Calculated properties

- H-covered Ru(0001) (θ = 1 ML, fcc sites), Si atom (in a molecule with no bond to the surface; bonded to 2 N and 2 C) of intact adsorbed SiMe2(NMe2)2, adsorbate coverage of 0.99 per nm²: r2SCAN on r2SCAN+rVV10 geometries (remark: at best metastable, as a reacted form is lower; the hole is probably overscreened in this small cell) final-state Bader charge of Si, including the core-hole charge 2.44 e, screening electrons gained by the adsorbate with the core hole (Bader count, which overstates charge transfer) 0.27
- fluorinated (111) facet of bixbyite In2O3 carrying 3.4 F per square nanometre, ligand transfer F* + SnCl4 → Cl* + SnFCl3, which hands Cl to a top In atom (originally bonded to 3 O and 3 F), A = 1.78 nm² per surface cell: r2SCAN+rVV10 chlorine-indium distance in the transition-state geometry, for the bond that forms 2.69 Å, tin-fluorine distance in the transition-state geometry, for the bond that forms 2.06 Å, interatomic Sn-Cl distance in the activated complex (bond cleaved by the reaction) 2.63 Å, lower bound on the imaginary frequency of the first-order saddle point 30 cm-1
- indium gallium oxide (amorphous, 1 In per 5 Ga), O atom (neighbours Ga at 1.82 Å (which has 4 O), Ga at 1.85 Å (3 O), In at 2.35 Å (5 O); 3.48 Å from the defect) at an O vacancy with one H 3.1 Å away (charge 0; as a hydroxyl; the missing O was bonded to 1 In and 2 Ga; the metals nearest to the vacant site are Ga at 1.5 Å, Ga at 1.5 Å, Ga at 3.0 Å, In at 3.0 Å and In at 3.4 Å): LAK on r2SCAN geometries (remark: a learned potential made the glass; this form is never the stable one in HSE06) s-like net spin within the atom's PAW radius 0.006 electrons, n_p↑ − n_p↓ within the atomic PAW sphere 0.058 electrons
- Co_Zr defect in a free-standing 1T-ZrSe2 monolayer: dielectric-dependent range-separated hybrid r2SCAN (remark: such values missed their lab check) (-/2-) level relative to the valence band maximum 1.01 eV, (-/2-) level's depth below the conduction band minimum 0.81 eV, charge-state transition energy E(-1/-2) on the absolute vacuum scale -5.48 eV
- 2H-AlN, Y–Mg defect pair (Y_Al–Mg_Al), charge +1, spin 1, about C1 symmetry, nucleus: N with 3 Al at 1.90 to 1.94 Å and 1 Mg at 2.11 Å, 3.09 Å from the atom with the most spin: PBEsol on HSE06 geometries ¹⁴N isotropic hyperfine coupling constant 4.75 MHz, ¹⁴N dipolar HFCC A_dip (A∥ = A_iso + 2A_dip) 10.1 MHz, ¹⁴N NQCC 2.99 MHz, N↑ − N↓ in the atom's Voronoi cell 0.431 electrons
- HCl(a) + O(a) → OH(a) + Cl(a) on Ni(111): r2SCAN+rVV10//rev-vdW-DF2 (remark: not checked against measurements) surface reaction energy ΔE, each adsorbate in its own cell -1.93 eV
- gaseous Co(OAc)3, name: tris(acetato)cobalt: binary-encounter-Bethe (BEB) theory on G0W0 levels//ωB97X-D3(BJ) (remark: not checked against measurements) electron-impact ionisation rate coefficient for Maxwellian electrons at kT = 2 eV 3.3e-16 m³/s, electron-impact ionisation rate coefficient for Maxwellian electrons at kT = 3 eV 3.3e-15 m³/s, electron-impact ionisation rate coefficient for Maxwellian electrons at kT = 5 eV 2.5e-14 m³/s, electron-impact ionisation rate coefficient for Maxwellian electrons at kT = 10 eV 1.5e-13 m³/s
- reaction Ni(tmeda)Cl2* → Ni(CH3N(CH3)CH2CHN(CH3)CH3)Cl2* + H* on Ni/Si-terminated NiSi(010) (axes b < a < c), tmeda: tetramethylethylenediamine: harmonic transition-state theory on r2SCAN+rVV10//rev-vdW-DF2 (remark: the same calculation in rev-vdW-DF2 missed its lab check on barriers; the surface itself rearranges; may be bound too weakly, as this method favours another spin; the path may rise further; a lower path, on which other bonds change too, may exist; it probably has a faster way to split; only an estimate, as no saddle converged; further bonds break past the saddle) log₁₀ of the forward rate constant k_f (s⁻¹) at 200 °C -2.4, log₁₀ of the forward rate constant k_f (s⁻¹) at 300 °C 0.3, log₁₀ of the forward rate constant k_f (s⁻¹) at 400 °C 2.2, log10 k_b (s⁻¹ per site, unit coverages) at 300 °C -4.6, log₁₀ of the surface reaction probability per collision from the gas phase at 300 °C 0.0